First-principles data

With SevenNet-0 (machine-learned potential), we obtain for Pd$_{2}$CuSn (Fm$\bar{3}$m, No. 225) (in the Ni$_{2}$CuSn lattice) a lowest optical-branch frequency at the BZ center (negative for an imaginary mode) of 168.4 1/cm.
With r2SCAN+rVV10, we obtain for Sn2Ge2SeTe3 (Pm) (-1.6% uniaxial strain along [010]) a longest Ge bond length in the first coordination shell of 2.777 angstrom and an average Poisson strain of 0.703 %.
With rev-vdW-DF2, we obtain for NiIrPt$_{4}$Al$_{8}$ (P2/m, No. 10) a ΔH$_{f}$ of -0.93 eV per atom.
With PBEsol, we obtain for YMgAl4 (F-43m) a density of states within about 0.2 eV of the Fermi energy of 0.709 states/eV per atom.
With r2SCAN0, we obtain for MgPbSn2Se4 (P2/m) (+5.4% shear strain between [100] and [010]) a theoretical direct band gap of 0.337 eV.
With PBEsol, we obtain for KBa$_{2}$O$_{6}$I (R$\bar{3}$, No. 148) (uniaxial [11$\bar{2}$0] strain of +1.6%) an effective mass of electrons of 0.61 m_e.
Calculations on Fe$_{2}$PtNi$_{3}$ (R$\bar{3}$m, No. 166) with PBEsol yield a density of 11.59 g/cm3, a ⟨d$_{NN}$⟩ of 2.501 angstrom, a cell length a of 5.069 angstrom, a lattice parameter c of 18.65 angstrom and an average nearest-neighbor distance at the 12-coordinate Fe site of 2.522 angstrom.
As measured, SrZrO3 (Pnma) has a Poisson's ratio of 0.25. With r2SCAN, we obtain for SrZrO3 (R-3) a second-order elastic constant C$_{33}$ of 159.3 GPa, a second-order elastic constant C$_{44}$ of 48.97 GPa, a Poisson's ratio (Voigt–Reuss–Hill average) of 0.317, a polycrystalline P-wave velocity of 6.239 km/s, a polycrystalline transverse sound velocity of 3.232 km/s and a Debye temperature Θ$_{D}$ from the average sound velocity of 436.4 K.
Calculations on Ba$_{3}$NbFe$_{2}$S$_{9}$ (P$\bar{3}$m1, No. 164) with LDA (remark: doubtful: it includes the strain energy of another functional's geometry) yield a ΔH$_{f}$ of -1.22 eV per atom.
Calculations on Co2NiAl (Fm-3m) (+0.8% uniaxial strain along [111]) with SCAN (remark: doubtful) yield a volume per atom of 11.0 Å³/atom.
With PBEsol, we obtain for Tl$_{2}$PbSe$_{3}$ (C2/m, No. 12) a ΔH$_{f}$ of -0.33 eV per atom.
With r2SCAN, we obtain for ordered ScIn$_{0.5}$Ga$_{0.5}$O$_{3}$ (R3, No. 146) (uniaxial [11$\bar{2}$0] strain of +1.5%) a volume per atom of 11.6 Å³/atom.
Calculations on Li$_{2}$CN$_{2}$ (I4/mmm, No. 139) with optB88-vdW yield an effective mass of electrons of 0.82 m_e.
With r2SCAN, we obtain for CoIrGeSi$_{3}$ (R3m, No. 160) a bulk modulus B of 166 GPa.
With HSE06, we obtain for Na$_{2}$AgAsSeS$_{3}$ (Cm, No. 8) a strong-absorption onset (α = 10 μm⁻¹) of 2.260 eV, a spectral reflectance at 589 nm of 27.00 %, a real part of the complex refractive index at 589 nm of 3.154, a k at 589 nm of 0.162, a real part of the complex refractive index at 193 nm of 2.175 and a k at 193 nm of 0.950.
With EAM (force field), we obtain for FeCo3Pt3 (Cm) a bulk modulus B of 209 GPa.